Cu5FeSc5CrO13 [P3m1]
functional: r²SCAN+U
energy gain of the lowest magnetic state found (collinear or noncollinear) over the trial's own order: 9.5 meV per magnetic atom
energy lowering due to spin noncollinearity with the structure frozen: 12.1 meV per magnetic atom
angle between the nearest non-collinear spins: 120 degrees
noncollinear (NCL) energy gain ΔE vs. the lowest collinear (CL) state: 9.5 meV per magnetic atom
energy gain of noncoplanar order over the lowest coplanar or collinear state: 0.0 meV per magnetic atom
energy gain of the most stable spin configuration, collinear or otherwise, over ferromagnetic alignment: 151 meV per magnetic atom

Cu5MnSc6O13 [P-6m2]
functional: r²SCAN+U
energy gain of the lowest magnetic state found (collinear or noncollinear) over the trial's own order: 19.1 meV per magnetic atom
energy lowering due to spin noncollinearity with the structure frozen: 14.1 meV per magnetic atom
angle between the nearest non-collinear spins: 120 degrees
noncollinear (NCL) energy gain ΔE vs. the lowest collinear (CL) state: 13.7 meV per magnetic atom
energy gain of noncoplanar order over the lowest coplanar or collinear state: 0.0 meV per magnetic atom
net magnetization after relaxing the spin orientations: 0.00 T

FeMoO3 [P-1]
functional: r²SCAN+U
energy gain of the lowest magnetic state found (collinear or noncollinear) over the trial's own order: 0.0 meV per magnetic atom
energy lowering due to spin noncollinearity with the structure frozen: 0.0 meV per magnetic atom
noncollinear (NCL) energy gain ΔE vs. the lowest collinear (CL) state: 0.0 meV per magnetic atom
energy gain of noncoplanar order over the lowest coplanar or collinear state: 0.0 meV per magnetic atom
energy gain of the most stable spin configuration, collinear or otherwise, over ferromagnetic alignment: 71 meV per magnetic atom
net magnetization after relaxing the spin orientations: 0.00 T

Sr2AlRuO6 [Fm-3m]
functional: r2SCAN
energy gain of the lowest magnetic state found (collinear or noncollinear) over the trial's own order: 4.2 meV per magnetic atom
energy lowering due to spin noncollinearity with the structure frozen: 0.0 meV per magnetic atom
noncollinear (NCL) energy gain ΔE vs. the lowest collinear (CL) state: 0.0 meV per magnetic atom
energy gain of noncoplanar order over the lowest coplanar or collinear state: 0.0 meV per magnetic atom
energy gain of the most stable spin configuration, collinear or otherwise, over ferromagnetic alignment: 86 meV per magnetic atom
net magnetization after relaxing the spin orientations: 0.00 T